DFT results

| Compound | Space group | Method | Result |
|---|---|---|---|
| Li4MgCdSn2 intermetallic | P-4m2 | r²SCAN | DOS(EF) (with SOC) 0.02 per eV per atom |
| Y8Ge3AsTe4 | R-3m | r2SCAN+rVV10 | DOS(EF) (with SOC) 0.17 per eV per atom |
| Nb8W2Mo intermetallic | C2/m | r²SCAN | DOS(EF) (with SOC) 0.93 per eV per atom |
| tungsten iron phosphide W2Fe3P | P6_3/mmc | r²SCAN | DOS(EF) (with SOC) 0.42 per eV per atom; E_coh with spin-orbit coupling 5.49 eV/atom |
| lanthanum plutonium sulfide La2PuS3 | P-3m1 | r²SCAN | DOS(EF) (with SOC) 0.57 per eV per atom |
| Pd4Au3Sn2 intermetallic | C2/m | r²SCAN | DOS(EF) (with SOC) 0.30 per eV per atom |
| SrScAu2Ga2 intermetallic | P-3m1 | r²SCAN | DOS(EF) (with SOC) 0.43 per eV per atom |
| NbRh3Sn2 | Imma | r²SCAN | DOS(EF) (with SOC) 0.38 per eV per atom |